Calculated properties

## bare a-InGaZnO4, In atom (in C6H15InN; bonded to 2 C and N, and to O of the surface) of reacted (3-dimethylaminopropyl)dimethylindium (split into C6H15InN (on O) and CH3 (on In)), adsorption density 0.86 nm⁻²
HSE06 ΔSCF on r²SCAN+rVV10 geometries results
remark: its lab check passed, but had no case like this; one small patch, and a learned potential made the glass; other products may be lower
core-level In 3d5/2 binding-energy shift (relative to the substrate's own line): -0.06 eV

## hydroxylated bixbyite In2O3(111), with 3.4 bridging OH per nm², surface In atom (bonded to 5 O, and to O of the adsorbate; 1.7 Å below the adsorbate-free surface's top heavy atom; one of 3 alike) beside the adsorbed product of the step OH* + MeSO3H → O3SMe* + H2O, coverage 0.56 per nm²
r²SCAN ΔSCF on r²SCAN+rVV10 geometries results
remark: its lab check passed, but had no case like this; the product may have lower forms
core-level In 3d5/2 binding-energy shift (relative to the substrate's own line): 0.38 eV
initial-state part of the In 3d5/2 shift (relative to the substrate's own line): 0.29 eV
final-state (screening) part of the In 3d5/2 shift (relative to the substrate's own line): 0.09 eV